Simulation summary

1. YPd5Al2 (Fmmm, orthorhombic), point defect Sn(Al), 1 of 8 replaced: N12 near-Fermi-level density of states (DOS, window half-width ≈ 0.4 eV) 0.273 states/eV per atom
2. Co6Ga5Ge (Cmmm), (010) surface, 6.0 Å film: DFT (r2SCAN) (remark: doubtful) net magnetic moment μ 0.33 μB per atom